## [InF$_{2}$(OH)(H$_{2}$O)$_{3}$](aq), singlet state, octahedral geometry
B3LYP-D4/C-PCM with no outer waters results
length of the shortest In–F bond: 2.054 Å
longest In–F bond: 2.074 Å
In–OH distance: 2.069 Å
shortest In–OH2 bond length: 2.304 Å
longest In–O(aqua) distance: 2.326 Å